DFT results

Ca$_{4}$HfN$_{4}$ [P$\bar{1}$, triclinic] was studied in r²SCAN, where its harmonic mean of the directional hole effective masses equals 2.077 m_0.